{"formula": "tetragonal O3W", "sg": "P4/ncc, No. 130", "case": "In substituting for W, 25% In substitution", "xc": "hybrid DFT (HSE06)", "computed gap between filled and empty levels [eV]": 0.000}
{"formula": "AlAsIn3Sb3", "sg": "P3m1, No. 156", "xc": "hybrid DFT (HSE06)", "density of states within about 0.4 eV of the Fermi level [states/eV per atom]": 0.037}
{"formula": "AuInPd2Sn2", "case": "film with its surfaces parallel to the (10-10) planes, around 12 Å in thickness, indices relative to the ordered structure's axes, outermost Sn exchanged for Pb", "xc": "hybrid DFT (HSE06)", "remark": "doubtful: the cells may differ in a second way, such as a distortion that only some of them made, so their differences needn't come from the stated change", "density of states within about 0.2 eV of the Fermi level [states/eV per atom]": 0.260}
{"formula": "CrIr2Rh", "sg": "I-4m2, No. 119", "case": "neutral missing Ir atom (site 1 of 2), relative to the pure elements, supercell of 32 atoms", "xc": "hybrid DFT (HSE06)", "remark": "doubtful: it includes the strain energy of another functional's geometry", "formation energy [eV]": 2.09}